Simulation summary

Crystal	System	Functional	Remark	Result
amorphous SiO2 with a surface fluorine density of 4.1 nm⁻²	surface Si atom (bonded to 3 O, and to Cl of the adsorbate; 3.4 Å below the adsorbate-free surface's top heavy atom) beside reacted BCl3 (split into BCl2 (on O) and Cl (on Si)), coverage 0.69 per nm²	r2SCAN ΔSCF on r2SCAN+rVV10 geometries	its lab check passed, but had no case like this; one small patch, and a learned potential made the glass; the surface is metastable, as it has a lower form; other products may be lower	Si 2p3/2 binding energy (referenced to the vacuum level of the adsorbate-free surface, calibrated to one measured line) 109.41 eV; XPS chemical shift of Si 2p3/2 from the substrate component -0.10 eV; Si 2p3/2 CLS in the initial-state approximation, relative to the substrate peak 0.12 eV; final-state component of the Si 2p3/2 CLS (referenced to the substrate line) -0.22 eV
Si(100)-p(2×2) (clean, buckled dimers)	surface Si atom (bonded to H and 3 Si; 0.3 Å below the adsorbate-free surface's top heavy atom) beside reacted H2S (split into SH (on Si) and H (on Si)), coverage 0.85 per nm²	r2SCAN ΔSCF on r2SCAN+rVV10 geometries	its lab check passed, but had no case like this; other products may be lower	Si 2p3/2 binding energy (referenced to the vacuum level of the adsorbate-free surface, calibrated to one measured line) 104.60 eV; XPS chemical shift of Si 2p3/2 from the substrate component 0.36 eV; Si 2p3/2 CLS in the initial-state approximation, relative to the substrate peak 0.16 eV; final-state component of the Si 2p3/2 CLS (referenced to the substrate line) 0.20 eV
clean NiSi(010) slab (Miller indices referred to the Pnma cell with b shortest)	surface Si atom (bonded to 4 Ni and Si, and to C of the adsorbate; 0.1 Å above the adsorbate-free surface's top heavy atom) beside intact adsorbed CO2, coverage 0.89 per nm²	PBEsol ΔSCF on r2SCAN+rVV10 geometries	its lab check passed, but had no case like this; the thin slab distorts; the surface is metastable, as it has a lower form	binding energy of the Si 2p3/2 photoemission line (zero at the Fermi level, calibrated using one measured line) 99.41 eV; XPS chemical shift of Si 2p3/2 from the substrate component -0.35 eV